Simulation summary

Crystal; Symmetry; System; Theory; Remark; Bulk modulus [GPa]
Y3PdNiCuAl3; P-6; -; SevenNet-0 (machine-learned potential); -; 87
Rh2AgGe; Fm-3m, no. 225; -; PBEsol+SOC; -; 209
AlGeP; P3m1, no. 156; -; PET-OMat-S (machine-learned potential); -; 72
U2RuC2; I4/mmm, no. 139; -; DFT-r2SCAN; doubtful; 180
Hf5C4O; Immm, no. 71; -; SevenNet-0 (machine-learned potential); -; 234
Ni3AgSn2Sb; Cm; -; DFT-PBEsol; -; 116
Ca2Ir4ZnSi3; P-4m2, no. 115; -; SevenNet-l3i5 (machine-learned potential); -; 154
FePd2PtNi4; Pmmm, no. 47; with the lattice vectors of FeCo2PtNi4; PET-OMat-S (machine-learned potential); -; 293
ZrTiPd2; P4/mmm, no. 123; -; DFT-PBEsol; -; 157
UAgGa; P63/mmc, no. 194; -; DFT-PBEsol; -; 112
HfRh4Zn2Si; P4/mmm; -; MACE-MPA-0 (machine-learned potential); -; 212
AgZn5; P4/mmm; -; PET-OMAD-S (machine-learned potential); -; 101